First-principles data

r²SCAN ΔSCF on r²SCAN+rVV10 geometries gives an O atom (in C2H6AlO3; bonded to 2 O) of the adsorbed product of the step O-AlMe2* + O3 → O-AlMe(CH2-OOOH)* (earlier: AlMe3 monomer binds at O-H and loses Me as CH4) on (101) surface of α-cristobalite SiO2 with a single-silanol density of 4.9 nm⁻² (coverage 0.61 per nm²) (remark: not checked against measurements; the product may have lower forms) an initial-state part of the O 1s shift (relative to O bonded to 2 O in gaseous O3) of -4.91 eV.